Computed values

1. amorphous In-Zn-O with In:Zn = 1:3, Zn atom (bonded to 3 O; to 4 O without the defect; 2.96 Å from the defect) at interstitial H (charge -1; as H on metal; nearest metals Zn at 1.6 Å, Zn at 1.9 Å, In at 2.2 Å, Zn at 3.0 Å and Zn at 3.1 Å): HSE06 on r²SCAN geometries (remark: such values missed their lab check; a learned potential made the glass; usually not the lowest form at this charge) ⁶⁷Zn quadrupole coupling constant (C_Q) 52.0 MHz
2. a-InGaZnO4, Zn atom (bonded to 4 O; 3.06 Å from the defect) at an O vacancy holding one H (charge -1; as H on metal; the missing O was bonded to 3 In; nearest metals In at 1.7 Å, In at 1.8 Å, In at 2.2 Å, Zn at 3.1 Å and In at 3.2 Å): LAK on r²SCAN geometries (remark: such values missed their lab check; a learned potential made the glass; it may ionize in a larger cell; metals trap two of the electrons, and in HSE06 such forms are almost never as stable as charge +1) ⁶⁷Zn quadrupole coupling constant (C_Q) 28.2 MHz
3. amorphous Ga-Zn-O with Ga:Zn = 2:1, Zn atom (bonded to 5 O; to 4 O without the defect; 2.62 Å from the defect) (the lower in coupling of 2 such) at interstitial H (charge +1; as a hydroxyl; nearest metals Ga at 2.3 Å, Zn at 2.6 Å, Zn at 2.6 Å, Ga at 3.0 Å and Zn at 3.3 Å): r2SCAN (remark: such values missed their lab check; a learned potential made the glass) ⁶⁷Zn quadrupole coupling constant (C_Q) 9.4 MHz, quadrupolar asymmetry 0.74
4. amorphous In-Zn-O with In:Zn = 1:5, Zn atom (with a share of the trapped electrons; neighbours O at 1.90 and 2.11 Å; H at 1.60 Å; nearest metal Zn at 2.88 Å; 1.6 Å from the defect) at an O vacancy with one H 2.3 Å away (charge -1; as H on metal; the missing O was bonded to 1 In and 4 Zn; the metals nearest to the vacant site are Zn at 1.5 Å, Zn at 1.7 Å, Zn at 2.0 Å, Zn at 2.4 Å and In at 2.4 Å): HSE06 on r²SCAN geometries (remark: such values missed their lab check; a learned potential made the glass; it may ionize in a larger cell; metals trap two of the electrons, and in HSE06 such forms are almost never as stable as charge +1) ⁶⁷Zn quadrupole coupling constant (C_Q) -40.5 MHz, quadrupolar asymmetry 0.59
5. amorphous Ga-Zn-O with Ga:Zn = 1:5, Zn atom (bonded to 5 O; to 4 O without the defect; 2.64 Å from the defect) at interstitial H (charge -1; as a hydroxyl; nearest metals Zn at 2.3 Å, Zn at 2.4 Å, Zn at 2.6 Å, Ga at 2.6 Å and Zn at 2.6 Å): r2SCAN (remark: such values missed their lab check; a learned potential made the glass; metals trap two of the electrons, and in HSE06 such forms are almost never as stable as charge +1; includes a lasting rearrangement of the glass) ⁶⁷Zn quadrupole coupling constant (C_Q) 17.2 MHz, quadrupolar asymmetry 0.24
6. amorphous Ga-Zn-O with Ga:Zn = 1:2, Zn atom (bonded to 4 O at 1.93 to 2.06 Å), quenched sample no. 4, free of defects: r²SCAN with semicore states (remark: such values missed their lab check; a learned potential made the glass; the sign means little, as η is near 1) ⁶⁷Zn quadrupole coupling constant (C_Q) -18.8 MHz
7. amorphous In-Ga-Zn oxide (In:Ga:Zn = 2:1:3), Zn atom (bonded to 4 O; 3.33 Å from the defect) at an O vacancy with one H 3.7 Å away (charge +1; as H on metal; the missing O was bonded to 3 In and 2 Zn; the metals nearest to the vacant site are Zn at 2.2 Å, In at 2.2 Å, In at 2.3 Å, In at 2.5 Å and Zn at 2.5 Å): LAK on r²SCAN geometries (remark: such values missed their lab check; a learned potential made the glass) ⁶⁷Zn quadrupole coupling constant (C_Q) 16.7 MHz
8. amorphous In-Zn oxide (In:Zn = 1:2), Zn atom (bonded to 4 O; 3.81 Å from the defect) at interstitial H (charge -1; as a hydroxyl; nearest metals In at 2.5 Å, In at 2.6 Å, In at 2.8 Å, In at 2.9 Å and In at 3.3 Å): LAK on r²SCAN geometries (remark: such values missed their lab check; a learned potential made the glass; metals trap two of the electrons, and in HSE06 such forms are almost never as stable as charge +1; includes a lasting rearrangement of the glass) ⁶⁷Zn quadrupole coupling constant (C_Q) -22.8 MHz
9. amorphous Ga-Zn oxide (Ga:Zn = 1:1), Zn atom (bonded to 4 O at 1.91 to 2.11 Å), defect-free, quenched sample 5: r²SCAN with semicore states (remark: such values missed their lab check; a learned potential made the glass) ⁶⁷Zn quadrupole coupling constant (C_Q) 34.7 MHz
10. amorphous In-Ga-Zn oxide (In:Ga:Zn = 1:3:6), Zn atom (bonded to 4 O; 3.90 Å from the defect) at an O vacancy with one H 2.3 Å away (charge -1; as H on metal; the missing O was bonded to 1 Ga and 3 Zn; the metals nearest to the vacant site are Ga at 1.5 Å, Zn at 1.7 Å, Zn at 1.7 Å, Zn at 2.6 Å and In at 3.4 Å): LAK on r²SCAN geometries (remark: such values missed their lab check; a learned potential made the glass; metals trap two of the electrons, and in HSE06 such forms are almost never as stable as charge +1) ⁶⁷Zn quadrupole coupling constant (C_Q) 20.8 MHz